Computed values

α-BeO by MS2 => computed band-gap energy 8.2 eV [experiment: band gap = 10.4 eV]
B1 NpS(001), 8.1 Å slab by HSE06 => mean density of states in a window of roughly ±0.2 eV centred on E_F 0.276 states/eV per atom, spin polarisation near the Fermi level 18.33 %, maximum spin magnetic moment on a single atom 3.495 μ_B